Calculated properties

At the r2SCAN level, rhombohedral Sc2MgO4 (R3m, No. 160) shows a theoretical band gap of 3.39 eV. According to LAK, tetragonal La2AgZnSb4 (P-4m2, No. 115) has a theoretical band gap of 0.00 eV. At the PBE+D3(BJ) level, monoclinic InAlNSb (Pm, No. 6) shows a theoretical band gap of 0.00 eV. According to r2SCAN, orthorhombic Hf3NbN4 (Cmmm, No. 65) has a theoretical band gap of 0.00 eV. According to PBEsol, trigonal SnGe (P3m1, No. 156) (-3.6% uniaxial strain along [0001], other dimensions held) has a theoretical band gap of 0.00 eV. According to AM05, trigonal BaMg2P2 (P-3m1, No. 164) (+1.2% biaxial strain in the (10-10) plane) has a theoretical band gap of 1.08 eV. According to LDA, orthorhombic Ti2S3O (Amm2, No. 38) (+1.6% uniaxial strain along [010], other dimensions held) has a theoretical band gap of 0.00 eV. At the PBE0 level, rhombohedral ZrSiC2 (R3m, No. 160) (+3% biaxial strain in the (0001) plane) shows a theoretical band gap of 2.61 eV. At the WC level, orthorhombic ZrTi3O8 (Immm, No. 71) (-1% biaxial strain in the (001) plane) shows a theoretical band gap of 2.00 eV. At the r2SCAN level, rock-salt LiBr (Fm-3m) (at 0.5 GPa) shows a theoretical band gap of 6.08 eV. Experiment gives LiBr (rock salt, Fm-3m) at ambient pressure a band gap of 7.6 eV (mostly low-temperature values). At the HSE06@PBE level, Mg2Cd2Se3Te (Cm) (+2.4% biaxial strain in the (001) plane) shows a theoretical band gap of 1.75 eV. According to HSE06, PbHfN2 (P4/nmm) has a theoretical band gap of 1.31 eV.